Simulation summary

1. Nb4TeSe3S4 in Pm, monoclinic: PET-MAD-S 1.6 (machine-learned potential) (remark: doubtful: it includes the strain energy of another functional's geometry) mixing enthalpy with respect to R3m NbSeS and R3m NbTeS -2.599 meV/atom